{"formula": "single Cu adatom at an A-type step on Cu(111) with Sn in every other edge site", "xc": "r2SCAN+rVV10", "remark": "the adatom is metastable, as it's lower once it enters or rearranges the surface; the added element's arrangement is assumed", "distance to the nearest Cu atom (at the step's foot) [Å]": 2.37, "Bader charge (at the step's foot) [e]": 0.01, "magnitude of its Hirshfeld spin moment (at the step's foot) [μB]": 0.00}